DFT results

amorphous indium-gallium oxide (1:1 In:Ga), 12 non-hydroxyl O atoms (those within 4 Å of the defect) at interstitial H (charge -1; as a hydroxyl; nearest metals Ga at 2.6 Å, In at 2.7 Å, In at 2.9 Å, In at 2.9 Å and Ga at 2.9 Å) by r2SCAN meta-GGA (remark: not checked against measurements; a learned potential made the glass; metals trap two of the electrons, and in HSE06 such forms are almost never as stable as charge +1; without the cell's charged background, about 0.2 eV higher per unit of positive charge) -> average initial-state O 1s core-level binding energy shift relative to the same atoms in the defect-free structure -0.04 eV
α-Al2O3 (R-3c, #167), carbon dopant on an oxygen site paired with a silicon dopant on an aluminum site, charge 0, spin 1/2, about C1 symmetry, nucleus: Al with 5 O at 1.88 to 2.02 Å and 1 C at 1.92 Å, 1.92 Å from the atom with the most spin by PBEsol on HSE06 geometries -> ²⁷Al C_Q -12.6 MHz, Voronoi spin population of the atom 0.014 electrons
gas-phase ligand exchange between Ga(CH3)3 and SiCl(CH3)3 to form Ga(CH3)2Cl and Si(CH3)4 by r2SCAN-D4//ωB97X-D3(BJ) (remark: not checked against measurements) -> molar reaction enthalpy Δ_rH at T = 298 K -39.7 kJ mol⁻¹
reaction AlH3(N(CH3)3)* → AlH2(N(CH3)3)* + H* on Al/Ni-terminated NiAl(110) precovered with 1.2 iPr-dad per nm², 1.64 nm² cell, iPr-dad: 1,4-diisopropyl-1,4-diazabutadiene by rev-vdW-DF2 -> aluminum-hydrogen distance in the activated complex (bond being broken) 2.40 Å, imaginary frequency of the transition state (magnitude, rigid slab) 375 cm^-1, transition-state net Bader charge of the adsorbate 0.34 e, zero-point energy correction to the forward activation energy -0.05 eV
hydroxylated (101) face of α-cristobalite SiO2 with 4.9 OH nm⁻² present as single silanols, band of the Al-O stretch of OH bonded to Al and Hf (mixed with the Hf-O stretch of OH bonded to Al and Hf; Hf-O stretch of OH bonded to Hf and Si; one mode per cell) at the reacting site after the step Hf-O-H* + AlMe3 → Hf-O-AlMe2* + CH4 (earlier: HfCl4 binds at O-H and loses Cl as HCl, then H2O replaces the grafted group's Cl with OH, releasing HCl (three times)), 1.6 nm² per periodic cell by r2SCAN+rVV10 (remark: not checked against measurements; the product may have lower forms; less sure, as it couples to atoms that were held) -> per-cell infrared absorption intensity for light polarized normal to the surface 7.6 km/mol
β-Si3N4, hafnium dopant on a silicon site paired with a nitrogen vacancy, charge state -2, total spin 1/2, N site with CN = 3 (avg. N–Si 1.74 Å), point group ≈ Cs by r2SCAN on HSE06 geometries -> total spin population on the Hf atoms 0.45 electrons, total spin population on the N atoms 0.25 electrons, total spin population on the Si atoms 0.30 electrons
amorphous In-Zn oxide (In:Zn = 5:1), O atom (bonded to 3 In and 1 Zn; 3.06 Å from the defect) at interstitial H (charge -1; as H on metal; nearest metals In at 1.8 Å, In at 1.9 Å, In at 3.0 Å, In at 3.5 Å and Zn at 3.6 Å) by r2SCAN meta-GGA (remark: such values missed their lab check; a learned potential made the glass; usually not the lowest form at this charge) -> nuclear quadrupole coupling constant C_Q of ¹⁷O 1.76 MHz, EFG asymmetry parameter η 0.71
SiC (F-43m, #216), compressive loading in the [110] direction, uniaxial stress state by r2SCAN meta-GGA (remark: past the first instability in r2SCAN) -> transverse strain along [001] at 14% compressive strain 4.3 %, transverse strain along [001] at 16% compressive strain 5.0 %, transverse strain along [001] at 18% compressive strain 5.4 %, transverse strain along [001] at 20% compressive strain 5.9 %, transverse strain along [001] at 20.8% compressive strain 6.1 %, transverse strain along [001] at 22% compressive strain 6.2 %
cyclo[CCH(O)CH2CH2CCHCHCH](ads) → CHCHCCH(O)CH2CH2CCH(ads) on Rh(100) by optB88-vdW//rev-vdW-DF2 (remark: the same calculation in rev-vdW-DF2 missed its lab check) -> E_a from the adsorbed reactant 0.81 eV
gas-phase transition state of IrCl3 + SiH3N(CH3)2 -> Ir(N(CH3)2)Cl2 + SiH3Cl (ligand exchange), on the singlet surface by ωB97X-D3(BJ) -> length of the Ir-Cl bond being cleaved 2.43 Å, Mayer bond order of the breaking Ir–Cl bond 0.38, length of the Si-N bond being cleaved 2.65 Å, Mayer bond order of the breaking Si–N bond 0.17, length of the forming Ir–N bond 1.94 Å, Mayer bond order (MBO) of the Ir–N bond being formed 0.94
amorphous In-Ga-Zn-O (In:Ga:Zn = 2:1:3), O atom (bonded to 1 In, 2 Ga and 1 Zn; 2.94 Å from the defect) at interstitial H (charge +1; as a hydroxyl; nearest metals In at 2.6 Å, Ga at 2.6 Å, In at 2.7 Å, In at 3.1 Å and In at 3.2 Å) by r2SCAN meta-GGA (remark: not checked against measurements; a learned potential made the glass; includes a lasting rearrangement of the glass; without the cell's charged background, about 0.2 eV higher per unit of positive charge; with the core hole its sign may differ) -> initial-state O 1s core-level shift (CLS) from the mean O binding energy in the defect-free film 0.35 eV, O 1s BE shift (initial state only, same atom, defective minus pristine) -0.06 eV
amorphous InGaZnO4 of low density (4.75 g/cm³), O atom (bonded to 2 In and 2 Ga; 3.13 Å from the defect) at an O vacancy holding one H (charge -1; as H on metal; the missing O was bonded to 3 In; nearest metals In at 1.7 Å, In at 1.7 Å, In at 2.2 Å, Zn at 3.1 Å and Zn at 3.3 Å) by r2SCAN meta-GGA (remark: not checked against measurements; a learned potential made the glass; it may ionize in a larger cell; metals trap two of the electrons, and in HSE06 such forms are almost never as stable as charge +1; without the cell's charged background, about 0.2 eV higher per unit of positive charge; with the core hole its sign may differ) -> initial-state O 1s core-level shift (CLS) from the mean O binding energy in the defect-free film -0.26 eV, O 1s BE shift (initial state only, same atom, defective minus pristine) 0.12 eV
SiH2Cl2 adsorption on GaN(0001) with F coverage of three quarters relative to the top Ga atoms, coverage 0.95 per nm², reacted: split into SiH2Cl (on F and Ga) and Cl (on Ga), 1 Si-Cl bond opened by ωB97M-V//r2SCAN+rVV10 (remark: not checked against measurements; the slab has an unscreened polarization field; other products may be lower) -> reaction energy for chemisorption from the gas, with reaction at the surface (negative = exothermic) -2.00 eV
the aqueous cleavage of the Si-Si bond of Si(OH)F-Si on an edge of a ten-atom cage cut from silicon and capped with H, as on a (100) face (a cluster model of silicon) by HF2⁻ with NH4⁺, 3 further explicit waters, etchant at 1 mol/L, its parts already together, associative path by ωB97M-V/C-PCM//B3LYP-D4 (remark: this method missed its lab check) -> Gibbs energy of activation at 25 °C taken as the largest increase from the reactants or any preceding minimum 45.4 kJ mol⁻¹, per-bond log10 TST rate (rate in s⁻¹) for 1 M preassociated etchant at T = 25 °C 4.8
monoclinic ZrO2 (P21/c), Ag on Zr's site, net spin 0 μB at charge -1 and 1 μB at charge -2 by DD-r2SCAN + one-dimensional multiphonon theory with HSE06 coupling (remark: the host also self-traps holes; other routes probably dominate; such values missed their lab check badly, and real capture can be far faster) -> hole capture cross section by direct multiphonon emission at 300 K for the defect in charge state -2 1e-17 cm²
B at the transition state for diffusion into the stepped Ru(10-15) surface, B coverage 1.0 atoms/nm², between the most stable surface site and the most stable subsurface site up to 2.15 Å deep by rev-vdW-DF2 (remark: the highest saddle may be that of a move along the surface; the saddle leads to a state with a displaced host atom) -> B height above the topmost atoms of the clean surface -0.51 Å, distance between B and the closest Ru atom 2.02 Å, B Bader charge 0.02 e
V_Ga-H complex near the interface of Al2O3 on GaN(0001), Al2O3/GaN interface 1, gallium-polar (0001) orientation of the GaN, 0.8 Å into the GaN by r2SCAN meta-GGA (remark: one site in one model; includes a wider rearrangement of the stack; not checked against measurements) -> H trapping energy relative to the H interstitial 5.1 Å into GaN (positive = bound), E_F = E_C of GaN 3.71 eV
amorphous indium-gallium oxide (2:1 In:Ga), In atom (with a share of the trapped electrons; neighbours O at 2.18, 2.18, 2.18 and 2.21 Å; nearest metal In at 2.82 Å; 1.88 Å from the defect) at an O vacancy with one H 2.6 Å away (charge -1; as H on metal; the missing O was bonded to 2 In and 1 Ga; the metals nearest to the vacant site are In at 1.4 Å, In at 1.9 Å, Ga at 2.2 Å, In at 3.4 Å and In at 3.4 Å) by r2SCAN meta-GGA (remark: a learned potential made the glass; metals trap two of the electrons, and in HSE06 such forms are almost never as stable as charge +1) -> gain ΔN_s in sphere-integrated s-state occupation, referenced to the same atom in the defect-free system 0.10
MoSi2 (I4/mmm, #139), (001) cleavage through a layer of substitutional B on Si sites, C11b, B areal density 2.44 atoms/nm², i.e. 1 per 4 primitive cells of the cleavage plane, no net charge, cleavage between layers separated by 1.33 Å, symmetric Si termination by r2SCAN meta-GGA -> cleavage stress σ at an opening of 0.25 Å (unrelaxed) 27.7 GPa, cleavage stress σ at an opening of 0.45 Å (unrelaxed) 34.7 GPa, cleavage stress σ at an opening of 0.57 Å (unrelaxed) 35.5 GPa, cleavage stress σ at an opening of 0.65 Å (unrelaxed) 35.2 GPa, cleavage stress σ at an opening of 0.9 Å (unrelaxed) 31.2 GPa, cleavage stress σ at an opening of 1.4 Å (unrelaxed) 18.7 GPa
non-crystalline LaAlO3, reaction Al-O + NH3 → Al-NH2 + H-O of one molecule with one Al-O bond, on average for 3 bonds taken as representative by rev-vdW-DF2 on r2SCAN+rVV10 geometries (remark: the same calculation in r2SCAN+rVV10 missed its lab check on reaction energies; a learned potential made the glass; the search is unsure in glasses with a metal; at some sites the attacked bond doesn't fully break; at some sites the search may have missed a lower form; at some sites it includes a lasting rearrangement of the glass) -> reaction energy relative to the gas-phase molecule and the pristine glass (negative = exothermic) 1.57 eV
formation of SiH2N(C(CH3)(NCH(CH3)2))(CH(CH3)2)* and H* from SiH3N(C(CH3)(NCH(CH3)2))(CH(CH3)2)* on the NiSi(111) surface terminated by Ni and Si atoms by harmonic transition-state theory on rev-vdW-DF2 (remark: this method missed its lab check on barriers; a lower, chelated state may have been missed) -> log10 of the forward rate constant in s⁻¹ at 200 °C 10.8, log10 of the forward rate constant in s⁻¹ at 300 °C 11.1, log10 of the forward rate constant in s⁻¹ at 400 °C 11.3
the reaction SiBr2N(CH3)2* → SiBrN(CH3)2* + Br* on Si-terminated HfSi(210) (axes b < c < a) by r2SCAN+rVV10//rev-vdW-DF2 (remark: not checked against measurements; a bond is so stretched that an adsorbate may be little more than its pieces) -> surface reaction energy ΔE, each adsorbate in its own cell -0.89 eV
isolated slab with 6 metal-atom layers built from bulk P42/nmc ZrO2 in the (101) orientation, orientation given for a 3.6 × 3.6 × 5.2 Å bulk cell, uncapped, gallium doping in the outermost cation plane, 2 Ga in place of Zr with 1 oxygen vacancy per 45 Å² cell by PBEsol on r2SCAN+rVV10 geometries (remark: not checked against measurements) -> solution energy per Ga, taking up β-Ga2O3 and giving off monoclinic ZrO2 0.304 eV per Ga, doping-induced change in the vacuum level difference (dopant-side surface minus opposite surface) 0.13 eV
aminated monoclinic HfO2(001), with 3.8 bridging NH2 and 3.8 bridging OH per nm², then modified (NH2 replaced by Br: 2.8 per nm²), recoil ejection of Br from the surface, bromine at a depth of 0.15 Å from the slab's highest atom, attached through 2 Br–Hf bonds, recoiling perpendicularly outward, 0 K, 1.06 nm² cell by r2SCAN meta-GGA -> mean bromine-hafnium bond length to the surface before the kick 3.08 Å, net Bader charge of the kicked bromine atom prior to recoil -0.67 e, pre-recoil average Bader net charge of the hafnium atoms bonded to it 2.58 e